Within rev-vdW-DF2, SiBr2N(CH3)2 surface species on an MoSi2(112) slab (tetragonal, Si-terminated) is found to have a net QTAIM charge on the adsorbate of -0.50 e, a ΔWF on adsorption, 1.24 nm² per adsorbate of -0.45 eV and a maximum harmonic vibrational wavenumber of the adsorbate of 3050 1/cm.
HfCp2Me2 adsorbed on bare Ru(0001) (coverage 0.99 × 10¹⁴ cm⁻², molecular state) was studied in r²SCAN+rVV10 (remark: at best metastable, as a reacted form is lower in r2SCAN+rVV10), where its net atoms-in-molecules (Bader) charge on the adsorbate equals -0.21 e and its ΔWF on adsorption equals -1.34 eV.
atomic H adsorbed on Al/Ni-terminated NiAl(110) precovered with 4.3 CN per nm² (slab cell with a surface area of 0.94 nm²) was studied in rev-vdW-DF2 (remark: the search may have missed a lower arrangement of the layer), where its net QTAIM charge on the adsorbate equals -0.41 e, its adsorption-induced work function shift Δφ equals -0.03 eV and its maximum harmonic vibrational wavenumber of the adsorbate equals 1166 1/cm.
SiH4 adsorbed on amorphous Si3N4 with 4.3 F and 4.3 NH per nm² (coverage 0.86 × 10¹⁴ cm⁻², molecular state) was studied in r²SCAN+rVV10 (remark: one small patch, and a learned potential made the glass; the surface is metastable, as it has a lower form), where its net atoms-in-molecules (Bader) charge on the adsorbate equals 0.02 e and its adsorption-induced change in vacuum level, ΔE_vac equals -0.06 eV.
Within r²SCAN+rVV10, ZnEt2 adsorbed on fluorinated rutile TiO2(110), with 5.2 terminal F and 5.2 bridging F per nm² (coverage 0.87 × 10¹⁴ cm⁻², molecular state) (remark: the program warned about an electronic state; the gap nearly closes, so it's sensitive to the cell and method; the surface is metastable, as it has a lower form; at best metastable, as a reacted form is lower in r2SCAN+rVV10) is found to have a net atoms-in-molecules (Bader) charge on the adsorbate of 0.88 e, an adsorption-induced change in vacuum level, ΔE_vac of -1.56 eV and a size of the Hirshfeld-partitioned spin moment on the adsorbed species of 0.98 μB.
the Mo(CO)6/Si(100) adsorption system, bare p(2×2) substrate with buckled dimers (coverage 0.85 × 10¹⁴ cm⁻², molecular state) was studied in r²SCAN+rVV10 (remark: at best metastable, as a reacted form is lower in r2SCAN+rVV10), where its net atoms-in-molecules (Bader) charge on the adsorbate equals -1.57 e and its adsorption-induced change in vacuum level, ΔE_vac equals -0.18 eV.
Within rev-vdW-DF2, star-C4 adsorbed on Ir(111) (star-C4: three bare carbon atoms around a fourth) is found to have a net QTAIM charge on the adsorbate of -1.05 e, a ΔWF on adsorption, 1.03 nm² per adsorbate of -0.04 eV and a maximum harmonic vibrational wavenumber of the adsorbate of 898 1/cm.
Within r²SCAN+rVV10, SiMe3(NMe2) adsorbed on Ge(100)-(2×1), with one Cl on each dimer atom (coverage 0.78 per nm², intact) is found to have a net atoms-in-molecules (Bader) charge on the adsorbate of 0.09 e and an adsorption-induced change in vacuum level, ΔE_vac of -0.38 eV.
Within r²SCAN+rVV10, Si(nPr)Cl3 adsorbed on bare θ-TaN(0001), ending in Ta (coverage 1.12 × 10¹⁴ cm⁻², molecular state) (remark: the surface is metastable, as it has a lower form; at best metastable, as a reacted form is lower in r2SCAN+rVV10) is found to have a net atoms-in-molecules (Bader) charge on the adsorbate of -0.20 e and a ΔWF on adsorption of -1.19 eV.
Nb(OEt)5 adsorbed on α-cristobalite SiO2(101) with 4.9 single silanols per nm² (coverage 0.61 × 10¹⁴ cm⁻², molecular state) was studied in r²SCAN+rVV10, where its net atoms-in-molecules (Bader) charge on the adsorbate equals 0.04 e and its adsorption-induced change in vacuum level, ΔE_vac equals -0.27 eV.
NH2NH adsorbed on Mo(110) with a precoverage of 7.1 NH nm⁻² (slab cell with a surface area of 1.12 nm²) was studied in rev-vdW-DF2 (remark: the layer rearranges into a lower form than its reference; the layer has a lower arrangement that the search missed; the search may have missed a lower arrangement of the layer), where its net QTAIM charge on the adsorbate equals -0.53 e, its adsorption-induced work function shift Δφ equals -0.53 eV and its maximum harmonic vibrational wavenumber of the adsorbate equals 3305 1/cm.
Within r²SCAN+rVV10, YCp3 adsorbed on hydroxylated α-Al2O3(0001), with 15.3 bridging OH per nm² (coverage 0.73 × 10¹⁴ cm⁻², molecular state) is found to have a net atoms-in-molecules (Bader) charge on the adsorbate of -0.01 e and an adsorption-induced change in vacuum level, ΔE_vac of 0.42 eV.
Within rev-vdW-DF2, C2H5 adsorbed on Mo/N-terminated β-Mo2N(001) is found to have a net QTAIM charge on the adsorbate of -0.40 e, a ΔWF on adsorption, 1.08 nm² per adsorbate of -0.15 eV and a maximum harmonic vibrational wavenumber of the adsorbate of 2959 1/cm.
Within rev-vdW-DF2, atomic Si adsorbed on Ni/Si-terminated NiSi(010) (axes b < a < c) is found to have a net QTAIM charge on the adsorbate of 0.29 e, a ΔWF on adsorption, 1.16 nm² per adsorbate of -0.08 eV and a maximum harmonic vibrational wavenumber of the adsorbate of 293 1/cm.
Ti(cyclo[CCHCHCHCHCH]) adsorbed on Si-terminated TiSi(210) (axes b < c < a) was studied in rev-vdW-DF2, where its net QTAIM charge on the adsorbate equals -0.57 e, its ΔWF on adsorption, 0.97 nm² per adsorbate equals -0.72 eV and its maximum harmonic vibrational wavenumber of the adsorbate equals 3109 1/cm.
adsorbed CH on Rh(111) with preadsorbed O at 11.9 atoms/nm² (slab cell with a surface area of 1.01 nm²) was studied in rev-vdW-DF2, where its net QTAIM charge on the adsorbate equals -0.14 e, its adsorption-induced work function shift Δφ equals -0.34 eV and its maximum harmonic vibrational wavenumber of the adsorbate equals 3011 1/cm.